DFT results

compound	space group	case	theory	remark	result
BiRh2PS2	P21	-	HSE06	-	median energy of the optical transitions 3.730 eV; energy of mixing from RhBiS and RhPS in the P213 structure 114.5 meV/atom
alpha-Sn	Fd-3m	substitutional Al (Al_Sn), Al doping level: 3.12%	r2SCAN	doubtful	density of states within about 0.4 eV of the Fermi level 0.141 states/eV per atom
BiOsBa2O6	R-3	Cl substituting for O (Cl_O), 1 of 18 replaced	r2SCAN	not the ground state	net spin moment of the cell 8 μB; largest spin moment on one atom 1.587 μB
Cu2Sb3	R-3c	-	MACE-MPA-0 (machine-learned potential)	-	volume 22 Å³/atom
AgAuCaSr	F-43m	(110) surface plane, slab thickness = 10.5 Å	HSE06	doubtful	density of states within about 0.2 eV of the Fermi level 0.663 states/eV per atom
Cu4AuGd	F-43m	neutral Cu on the Au site (Cu_Au), vs. pure elements, 24 atoms/cell	HSE06	doubtful: it includes the strain energy of another functional's geometry	defect formation energy 0.9 eV
PtSn2VS7Te	Cm	-	LDA	-	density of states within about 0.4 eV of the Fermi level 0.455 states/eV per atom; spin polarisation near the Fermi level 37.84 %; largest spin moment on one atom 1.139 μB
GaNiV4	Cmmm	(100) surface plane, slab thickness = 9.8 Å	r2SCAN	-	work function 4.5 eV
IrLaGe	P63/mmc	(11-20) surface plane, slab thickness = 8.5 Å	r²SCAN+SOC	-	work function 3.8 eV
Cu2ZnSiSe4	Pmn21	As substituting for Zn, 1 in 4	MACE-MPA-0 (machine-learned potential)	-	substitution energy 2.3 eV
CuPdBr6	C2/m	2D sheet, 1 layer thick	rVV10	-	electron affinity 6.1 eV
SnGeSi4	P3m1	As substituting for Sn (As_Sn) (next to 1 Ge and 3 Si), 1 of 6 replaced	MACE-MPA-0 (machine-learned potential)	-	substitution energy -0.5 eV
Pb8Se3Te5	Pmm2	neutral Se vacancy (V_Se) (site 3 of 3), supercell of 32 atoms	HSEsol	-	calculated widest gap near the Fermi level 0.484 eV
Ni5ZrB2	Immm	(100) surface plane, slab thickness = 8.4 Å	LDA	-	work function 4.5 eV
InTiHfN	P-3m1	(10-10) surface plane, slab thickness = 8.2 Å	HSE06	-	density of states within about 0.2 eV of the Fermi level 0.594 states/eV per atom
SrBaGe3	Cmcm	-	rev-vdW-DF2	-	density of states within about 0.2 eV of the Fermi level 0.510 states/eV per atom
MgCu2SiS4	Pmn21	Re substituting for Cu, 1 in 8	r²SCANh	doubtful: differences from other cells or methods may come from unequal k-meshes, smearings or other settings	largest spin moment on one atom 1.310 μB
Ru3Nb2Ca	P4/mmm	-	WC	-	density of states within about 0.4 eV of the Fermi level 0.649 states/eV per atom
Rb2Tl3AgO2S	Pmm2	-	MACE-MPA-0 (machine-learned potential)	-	highest zone-centre vibration of the computed cell 497.6 cm⁻¹
MgScRhPt	F-43m	neutral Sc-on-Rh antisite, 32-atom cell	r2SCAN	-	mean outward shift of the defect site's first shell of neighbours 0.127 Å; largest shift of a host atom 0.133 Å
InSb3Se6	P21/m	(010) surface plane, slab thickness = 6.1 Å	N12	-	ionization energy 4.4 eV
VHf3S2Se6	Cm	-	HISS	-	net moment 0.1 μB/atom
Ga3AlCu4O8	C2/m	-	r2SCAN	-	mean distance from Al to its 6 nearest neighbours 1.928 Å; mean distance from Ga to its 6 nearest neighbours 1.985 Å
CaPbGeO4	Fdd2	-	PBEsol	-	bulk modulus 85 GPa